Simulation summary

When trigonal K2SeO3 (P-3m1) is calculated with OFR2, the directionally averaged hole effective mass (harmonic mean) is 3.290 m_0.